When a (100)-oriented surface of cubic BiPdS (P2$_{1}$3, No. 198) is calculated with r2SCAN+rVV10, the molecular adsorption energy of CO$_{2}$ with the functional used is -0.32 eV.